Q: What does hybrid DFT (HSE06) give for N interstitial in a monoclinic HfO$_{2}$(010) stack sandwiched between TiN(001) electrodes, with 7.5 more O atoms per nm² (at interface 1, within the outer electrode plane, coverage 9.4×10¹³ cm⁻²) (remark: one site in one model; not checked against measurements)?
A: The E$_{f}$ at the electrode's E$_{F}$ (N$_{2}$ molecule reference) is 0.67 eV.